r²SCAN+rVV10 run on otherwise Br-covered Si(001)-2×1, reaction Si2H6(g) → SiH3* + SiH3* (dissociative adsorption) at the two atoms of one dimer (bare Si and bare Si), 2.36 nm² cell finished: Si-Si distance at the transition state (a bond that the reaction forms, shorter of two) = 2.61 Å, Si-Si distance at the transition state (a bond that the reaction forms, longer of two) = 2.78 Å, R(Si-Si) in the transition-state geometry, bond broken = 2.55 Å, lower bound on the imaginary vibrational wavenumber of the transition state = 180 1/cm